Al3 In1 O8 Zn2 in P1, neutral aluminum vacancy defect (Vac_Al) (site 1 of 3), 28-atom cell, from the pure elements by LDA (remark: doubtful: it includes the strain energy of another functional's geometry) -> defect formation energy 11.89 eV